RaNb₂F₁₁ (Ibam, no. 72) by r²SCAN => mean atoms-in-molecules (AIM) basin volume for Ra 28.7 Å³, mean atoms-in-molecules (AIM) basin volume for Nb 9.4 Å³, mean atoms-in-molecules (AIM) basin volume for F 15.0 Å³
Zr₅CrSb₂ (I4/mcm, no. 140) by r²SCAN => Cr-site μ_spin magnitude (incl. SOC) 2.82 μB
FrNa₂F₃ (I4/mmm, no. 139) by r²SCAN shifted to the HSE06 gap + SOC => long-wavelength limit of the optical refractive index n_∞ 1.48, optical dielectric constant 2.19, index of refraction n for 589 nm light 1.49, birefringence in the long-wavelength limit 0.013, refractive-index anisotropy at 589 nm 0.014, ν_d 74
Rb₂NaUCl₈ (P2/m, no. 10) by r²SCAN+U shifted to the HSE06 gap => long-wavelength limit of the optical refractive index n_∞ 1.62, optical dielectric constant 2.62, index of refraction n for 589 nm light 1.68, birefringence in the long-wavelength limit 0.026, refractive-index anisotropy at 589 nm 0.043, direct absorption onset at α = 1 μm⁻¹ 2.37 eV